DFT results

SrPtIn2 (Cmcm) by r2SCAN → net spin moment 0.00 Bohr magnetons per atom
interface of Si1−xGex (x = 0.8125) with Si1−xGex (x = 0.15625) on Si(001) by HSE06 with spin–orbit coupling → conduction-band edge of Si0.84375Ge0.15625 above that of Si0.1875Ge0.8125 -0.255 eV, valence-band edge of Si0.1875Ge0.8125 above that of Si0.84375Ge0.15625 0.686 eV, calculated bandgap of Si0.1875Ge0.8125 0.571 eV, calculated bandgap of Si0.84375Ge0.15625 1.00 eV